DFT results

* monoclinic Ac2YTl3Te6 (C2/m, no. 12): HSE06 average distance d_avg from Ac to the 6 nearest atoms 3.322 angstrom, average distance d_avg from Y to the 6 nearest atoms 3.130 angstrom